Simulation summary

According to r²SCAN, IrRuZrSc (F$\bar{4}$3m, cubic) has a formation energy of -0.9 eV per atom.
According to r²SCAN, RhCuMo$_2$ (I4/mmm, tetragonal) has a formation energy of 0.1 eV per atom.
According to r²SCAN, ZnCd$_6$Te$_7$ (R3m, rhombohedral) has a formation energy of -0.6 eV per atom.
According to r²SCAN, Sr2AuP (Fm-3m) has a formation energy of -1.0 eV per atom.
At the LAK level, IrKCs$_2$Br$_6$ (Fm$\bar{3}$m, cubic) shows a formation energy of -1.6 eV per atom.
According to BEEF-vdW, cadmium hafnate (Cmcm, orthorhombic) has a formation energy of -2.5 eV per atom.
According to r²SCAN, CsZnInBr5Cl (P1) has a formation energy of -1.4 eV per atom.
According to r²SCAN, Al$_4$In$_2$P$_5$As (P3m1, trigonal) has a formation energy of -0.6 eV per atom.
According to r²SCAN+D3(BJ), Mo$_2$O$_2$BrCl$_7$ (P1, triclinic) has a formation energy of -1.3 eV per atom.
According to PET-OMat-S (machine-learned potential), CaGa2Al2 (P4/nmm) has a formation energy of -0.3 eV per atom.
At the LDA level, Li$_2$GeTe$_3$ (Imm2, orthorhombic) (remark: doubtful: it includes the strain energy of another functional's geometry) shows a formation energy of -0.5 eV per atom.
At the PET-OMat-S (machine-learned potential) level, Zn$_2$HgCd$_3$Te$_3$Se$_3$ (Cm, monoclinic) shows a formation energy of -0.5 eV per atom.
At the SG4 level, Cd$_2$Rb$_2$H$_4$ClF (I4/mmm, tetragonal) shows a formation energy of -0.6 eV per atom.
At the PET-MAD-S 1.6 (machine-learned potential) level, Hf3Ti2In (Cmmm) shows a formation energy of -0.1 eV per atom.
According to MACE-MPA-0 (machine-learned potential), BaCaZn2Ge2 (P-3m1) has a formation energy of -0.5 eV per atom.
At the SG4 level, Al$_3$IrCa (I4mm, tetragonal) shows a formation energy of -0.5 eV per atom.
At the TM level, ordered PbS$_{0.4}$Se$_{0.6}$ (R3m, rhombohedral) shows a formation energy of -0.3 eV per atom.
At the MS1 level, AlAgIrMg (F$\bar{4}$3m, cubic) shows a formation energy of -0.4 eV per atom.
According to HSE06, ZnCuSb (Cmcm, orthorhombic) (remark: doubtful: it includes the strain energy of another functional's geometry) has a formation energy of 0.0 eV per atom.
According to r²SCAN, Lu$_4$NO$_3$ (Pm$\bar{3}$m, cubic) has a formation energy of -2.7 eV per atom.
According to r²SCAN, Sc$_2$MgGeO$_6$ (R3, rhombohedral) has a formation energy of -3.1 eV per atom.
According to r²SCAN+rVV10, Ni$_4$ScMg (F$\bar{4}$3m, cubic) has a formation energy of -0.4 eV per atom.
According to revTPSS, Ti$_2$ZrHfS$_8$ (P3m1, trigonal) (remark: doubtful: it includes the strain energy of another functional's geometry) has a formation energy of -1.4 eV per atom.
According to HSE06, CdZnCuMgSe$_4$ (I$\bar{4}$, tetragonal) has a formation energy of -0.7 eV per atom.
According to r²SCAN, Bi$_2$Ga$_2$In$_3$ (C2/m, monoclinic) (remark: doubtful: it relaxed to a cell whose proportions differ from the given one's by over 8%) has a formation energy of 0.1 eV per atom.
According to N12, Nb2RuAl3 (R-3m) has a formation energy of -0.5 eV per atom.
According to r²SCAN, Lu2NbVO8 (I-4) has a formation energy of -3.4 eV per atom.
At the SCAN level, ordered Hg$_{0.5}$Zn$_{0.5}$Se (Pmc2$_1$, orthorhombic) (remark: doubtful: it includes the strain energy of another functional's geometry) shows a formation energy of -0.5 eV per atom.
According to MACE-MPA-0 (machine-learned potential), Si5Ge3 (P1) has a formation energy of 0.2 eV per atom.
According to r²SCAN+rVV10, WNb3Se4Te4 (P3m1) has a formation energy of -0.6 eV per atom.
Experiment gives CdSe (α (hexagonal), P63mc) a formation enthalpy of -136 kJ/mol (298 K). At the GGA-PBEsol level, cubic cadmium(II) selenide (F$\bar{4}$3m, cubic) shows a formation energy of -0.6 eV per atom.
According to vdW-DF3-opt2, CuInSb (P21/m) (remark: doubtful: it includes the strain energy of another functional's geometry) has a formation energy of 0.1 eV per atom.